First-principles data

tetragonal RbNaHI (P4mm, #99), +2% strain along [001], no Poisson relaxation
functional: DFT-PBE
remark: without LO-TO splitting
top zone-centre optical mode: 734 cm⁻¹